Simulation summary

Within HSEsol, K5Pb3CuI12 in Pm is found to have a density of 4.10 g/cm³ and an energy above competing phases of 26 meV/atom.